Simulation summary

Task: estimate the HSE result for tetragonal Ba2In2O6Sr (space group I4/mmm, tetragonal).
Answer: least vertical distance from the electrons' band to the next, near its edge, in HSE06, up to 5 eV 1.81 eV

Task: estimate the HSE result for orthorhombic silver(I) chromate.
Answer: least vertical distance from the electrons' band to the next, near its edge, in HSE06, up to 5 eV 0.00 eV

Task: estimate the HSE result for orthorhombic GeO8Ti3 (space group Immm, orthorhombic).
Answer: least vertical distance from the electrons' band to the next, near its edge, in HSE06, up to 5 eV 0.48 eV

Task: estimate the HSE result for Ca3Al2O6 (space group I4/mmm).
Answer: least vertical distance from the electrons' band to the next, near its edge, in HSE06, up to 5 eV 1.27 eV

Task: estimate the HSE result for rhombohedral O3SbTl (space group R-3, rhombohedral).
Answer: least vertical distance from the electrons' band to the next, near its edge, in HSE06, up to 5 eV 1.41 eV

Task: estimate the HSE result for T2-Al2C2Mg.
Answer: least vertical distance from the electrons' band to the next, near its edge, in HSE06, up to 5 eV 2.06 eV

Q: What does HSE give for InGa2N3 (space group Cmc21)?
A: The least vertical distance from the electrons' band to the next, near its edge, in HSE06, up to 5 eV is 2.64 eV.

Task: estimate the HSE result for calcite lutetium borate.
Answer: least vertical distance from the electrons' band to the next, near its edge, in HSE06, up to 5 eV 1.32 eV

Q: What does HSE give for LaTiO2N (space group I212121)?
A: The least vertical distance from the electrons' band to the next, near its edge, in HSE06, up to 5 eV is 0.10 eV.

Q: What does HSE give for orthorhombic BCaGaO4 (space group Ccc2, orthorhombic)?
A: The least vertical distance from the electrons' band to the next, near its edge, in HSE06, up to 5 eV is 1.99 eV.

Task: estimate the HSE result for cristobalite-type boron phosphate.
Answer: least vertical distance from the electrons' band to the next, near its edge, in HSE06, up to 5 eV 1.07 eV

Q: What does HSE give for orthorhombic AlN2Y (space group Pmc21, orthorhombic)?
A: The least vertical distance from the electrons' band to the next, near its edge, in HSE06, up to 5 eV is 1.31 eV.

Task: estimate the HSE result for Cs6Cr2O7 (space group P21/c) (carriers: electrons) (remark: without spin-orbit coupling).
Answer: least vertical distance from the electrons' band to the next, near its edge, in HSE06, up to 5 eV 0.19 eV

Task: estimate the HSE result for triclinic Bi7O24PrSn6 (space group P1, triclinic) (remark: without spin-orbit coupling).
Answer: least vertical distance from the electrons' band to the next, near its edge, in HSE06, up to 5 eV 0.38 eV

Q: What does HSE give for orthorhombic O7Sr3Zr2 (space group Ccce, orthorhombic)?
A: The least vertical distance from the electrons' band to the next, near its edge, in HSE06, up to 5 eV is 0.03 eV.

Task: estimate the HSE result for BiGaO3 (space group Pcca).
Answer: least vertical distance from the electrons' band to the next, near its edge, in HSE06, up to 5 eV 1.45 eV

Task: estimate the HSE result for normal spinel magnesium aluminum oxide.
Answer: least vertical distance from the electrons' band to the next, near its edge, in HSE06, up to 5 eV 2.82 eV

Q: What does HSE give for tetragonal PZT 50/50 (space group I4mm, tetragonal)?
A: The least vertical distance from the electrons' band to the next, near its edge, in HSE06, up to 5 eV is 0.32 eV.

Q: What does HSE give for orthorhombic MgO5Zr2 (space group Cmcm, orthorhombic)?
A: The least vertical distance from the electrons' band to the next, near its edge, in HSE06, up to 5 eV is 0.00 eV.

Q: What does HSE give for tetragonal Ag2BeSiTe4 (space group I-4, tetragonal) (carriers: electrons)?
A: The least vertical distance from the electrons' band to the next, near its edge, in HSE06, up to 5 eV is 0.30 eV.

Task: estimate the HSE result for hexagonal Al4C4Si.
Answer: least vertical distance from the electrons' band to the next, near its edge, in HSE06, up to 5 eV 0.09 eV

Task: estimate the HSE result for monoclinic CuInMo2O8 (space group C2/c, monoclinic) (carriers: electrons).
Answer: least vertical distance from the electrons' band to the next, near its edge, in HSE06, up to 5 eV 0.36 eV

Q: What does HSE give for tetragonal MoO6Sr2Zn (space group I4/m, tetragonal)?
A: The least vertical distance from the electrons' band to the next, near its edge, in HSE06, up to 5 eV is 0.49 eV.

Task: estimate the HSE result for monoclinic Al2GaN3 (space group Cm, monoclinic).
Answer: least vertical distance from the electrons' band to the next, near its edge, in HSE06, up to 5 eV 1.66 eV

Q: What does HSE give for hexagonal Mg2O8Pb3 (space group P63mc, hexagonal)?
A: The least vertical distance from the electrons' band to the next, near its edge, in HSE06, up to 5 eV is 1.60 eV.

Task: estimate the HSE result for monoclinic Ga3N4Sc (space group Cm, monoclinic).
Answer: least vertical distance from the electrons' band to the next, near its edge, in HSE06, up to 5 eV 1.74 eV